At the HSE06 level, tetragonal Mg4RbSb3 in P4/mmm (at 8 gigapascals) shows a calculated Eg^dir of 0.881 eV.
At the r2SCAN+D3(BJ)-ATM level, monoclinic LuO4Y in C2/m (remark: doubtful: it includes the strain energy of another functional's geometry) shows an E_f of -3.3 eV per atom.
At the WC level, MnFe2In in Fm-3m (remark: doubtful) shows a near-Fermi-level density of states (DOS, window half-width ≈ 0.2 eV) of 1.674 states/eV per atom, a mean Fermi speed of 1.372 10⁵ m/s, a spin polarization around the Fermi energy of 21.41 % and a maximum atom-resolved spin moment of 2.131 μB.
According to r2SCAN, hexagonal GeKP in P63mc has a me* of 0.31 m₀.